Task: estimate the r²SCAN+rVV10 result for HfCl4 adsorbed on a full inhibitor layer of (dimethylamino)trimethylsilane (bound by SiMe3(NMe2) → SiC5H14N* + ½ H2; 2.2 per nm²), less one molecule per cell, on bare Ru(10-10) (0.92 nm² cell) (remark: r2SCAN+rVV10's magnetism here may be an artefact).
Answer: shortest adsorbate–surface Hf–Ru distance (Hf of the adsorbate, Ru of the surface) 2.78 Å, vertical distance of the precursor's Hf above the undisturbed layer's highest heavy atom -3.0 Å and net Bader charge on the adsorbed molecule -0.37 e